Computed values

## SnBi4S7 [Cm]
HSE06 results
theoretical energy gap: 1.09 eV

## In2AlP2As [I4/mmm]
PBEsol results
D(E) averaged from about 0.2 eV below to about 0.2 eV above EF: 0.482 states/eV per atom
shear modulus (VRH average): 32.36 GPa
Hill-averaged Young's modulus: 86.24 GPa
elastic stiffness c11: 137.5 GPa
elastic stiffness c12: 78.20 GPa
elastic stiffness c13: 44.78 GPa

## WRu3 [Imm2]
PBEsol results
D(E) averaged from about 0.2 eV below to about 0.2 eV above EF: 0.802 states/eV per atom
average vF: 4.884 10⁵ m/s

## B2 TiRu [Pm-3m]
LDA results
B0: 249 GPa

## Ba2SrZr2PbO9 [P-3m1]
AM05 results
remark: doubtful: it includes the strain energy of another functional's geometry
ΔHf: -2.81 eV/atom

## semseyite (Pb9Sb8S21), strained +3.38% in shear between [100] and [010]
r²SCAN results
E_strained − E_unstrained: 1.985 meV/atom
stress in shear: 0.696 GPa

## TaMnPt6 [P4/mmm]
PBEsol results
D(E) averaged from about 0.2 eV below to about 0.2 eV above EF: 0.501 states/eV per atom
spin polarisation near the Fermi level: 21.69 %
largest local spin magnetic moment μ_spin: 3.937 Bohr magnetons
orbital magnetic moment μL of the most magnetic species: 0.031 Bohr magnetons
shear modulus (VRH average): 114.9 GPa
Hill-averaged Young's modulus: 301.5 GPa

## Cu2InAlO4 [P2/m], -1% biaxial strain in the (100) plane
SevenNet-l3i5 (machine-learned potential) results
E_strained − E_unstrained: 1.649 meV/atom
average in-plane stress (tensile positive): -2.156 GPa